Computed values

We ran GW (G0W0@r²SCAN) on C10H8N2S2 (P21/c, #14) (at 1.5 GPa) and found that its calculated band gap is 4.52 eV.
When Pb2BeSTe2 (I4/mmm) (at 4.5 GPa) is calculated with DFT (PBEsol), the calculated band gap is 0.25 eV.
We ran r²SCAN+D3(BJ) on ordered NbReS2.5Te1.5 (P3m1, #156) and found that its volume is 20.7 Å³/atom.
When Mn2FePtCo2 (P4mm, #99) is calculated with WC, the net magnetic moment is 2.13 μB/atom.
When Cs2RhF5 (P4/mmm, #123) is calculated with r2SCAN meta-GGA, the largest spin moment on one atom is 0.000 μB.
We ran DFT (PBEsol) on CrAu2Ni (I-4m2, #119) (cell parameters taken from CrPt2Ni) and found that its net magnetic moment is 0.00 μB/atom.
When TiSiGe (Amm2, #38) (-1.5% (010) biaxial strain) is calculated with CHGNet 0.3.0 (machine-learned potential), the volume is 15.0 Å³/atom.
We ran PBEsol+D3(BJ)-ATM on Chevrel-phase UMo6S8 (+1% (10-10) biaxial strain) (remark: doubtful: the result may have an error that comes from the set-up or the analysis) and found that its largest spin moment on one atom is 1.998 μB.
When InGaAl2BSb5 (Cm, #8) is calculated with r2SCAN meta-GGA (remark: doubtful: the gap is so narrow that the bands may be inverted), the mean electron effective mass is 0.08 m_e.
We ran r2SCAN meta-GGA on BaLiSeF (P4/nmm, #129) and found that its mean electron effective mass is 0.62 m_e.
When ordered Sn0.5Ge0.5Se0.125S0.125Te0.75 (Pm, #6) (-2% (001) biaxial strain) is calculated with HSE06 hybrid DFT, the lattice constant a is 7.197 Å, the lattice constant b is 4.158 Å, the lattice constant c is 15.25 Å, the density is 6.048 g/cm³, the mean distance to the nearest neighbour is 2.824 Å and the shortest distance from Sn to its first shell of neighbours is 2.682 Å.
We ran HSE06 hybrid DFT on Cs3Na3As2 (P3m1) and found that its calculated band gap is 0.20 eV.
When Ru3Ni (Pmm2, #25) (+1.5% (001) biaxial strain) is calculated with rev-vdW-DF2, the volume is 13.3 Å³/atom.
We ran HISS on Pt3Ni4Cu (I4/mmm, #139) (at 10 GPa) and found that its calculated band gap is 0.00 eV.
We ran OFR2 on NbCoSi (P-62m, #189) and found that its calculated band gap is 0.00 eV.
We ran GAM on Sc5Bi4Se (Immm, #71) and found that its volume is 26.9 Å³/atom.
When Li2HPS4 (P1) (-3% uniaxial strain along [100]) is calculated with r²SCANh, the calculated smallest direct gap is 3.668 eV.
We ran HSE06+D3 on C20H20S2 (P-1, #2) (at 1 GPa) (remark: doubtful) and found that its hole mass (harmonic mean over directions) is 2.656 m_e.
When MnNi7 (Fm-3m, #225) (at 16 GPa) is calculated with MEAM (force field), the volume is 10.3 Å³/atom.
We ran MACE-MPA-0 (machine-learned potential) on Ru3Pd3Al5Sn (Cmm2, #35) (+1% biaxial strain in (001), no Poisson relaxation) and found that its energy relative to the unstrained cell is 3.664 meV/atom and its mean in-plane stress, positive in tension is 3.921 GPa.
We ran r2SCAN meta-GGA on Ga2B2NP3 (P3m1, #156) and found that its density of states within about 0.2 eV of the Fermi level is 0.089 states/eV per atom.
When LaFCl2 (P63/mmc) (-1.6% biaxial strain in the (0001) plane) is calculated with HSE06+D3, the lattice constant a is 4.091 Å, the lattice constant c is 13.25 Å, the density is 3.956 g/cm³, the mean distance to the nearest neighbour is 2.666 Å, the shortest distance from Cl to its first shell of neighbours is 2.970 Å and the longest distance from Cl to its first shell of neighbours is 2.970 Å.
When ordered SrMn2Si1.5Ge0.5 (Amm2, #38) (at 2 GPa) is calculated with DFT (PBEsol), the net magnetic moment is 0.76 μB/atom.
When Sc3InGa2Al4Sb10 (C2, #5) is calculated with PET-MAD-S 1.6 (machine-learned potential), the volume is 31.7 Å³/atom.
We ran SevenNet-l3i5 (machine-learned potential) on InCdTiCl6 (P312, #149) and found that its formation energy is -1.30 eV/atom.
We ran HSE06 hybrid DFT on L12 Pt3In (uniaxially strained by +1.6% along [110], zero transverse strain) and found that its density of states within about 0.2 eV of the Fermi level is 0.533 states/eV per atom and its mean Fermi velocity is 5.558 10⁵ m/s.
When Al4NPAs2 (P-4m2, #115) is calculated with BEEF-vdW, the calculated smallest direct gap is 0.772 eV.
When pyrite-type GeN2 (Pa-3, #205) is calculated with QSGW, the calculated band gap is 4.68 eV.
We ran rVV10 on C8H26Al2N4 (P-1) (remark: doubtful: the cell isn't fully relaxed) and found that its mean electron effective mass is 1.15 m_e.
When Al2Te3 (I41md, #109) is calculated with WC, the calculated smallest direct gap is 1.940 eV. In experiments on Al2Te3 (hexagonal, P63mc), the band gap is 2.3 eV.
We ran PBEsol+DMFT on Ti3Rh6Fe2Ir (C2/m) and found that its largest lasting moment of a d shell in the paramagnet is 2.067 μB and its largest instantaneous moment of a d shell is 2.489 μB.
When CrMnAl2 (P4/mmm, #123) is calculated with HSE06 hybrid DFT, the density of states within about 0.2 eV of the Fermi level is 0.337 states/eV per atom, the spin polarisation near the Fermi level is 13.36 % and the largest spin moment on one atom is 3.903 μB.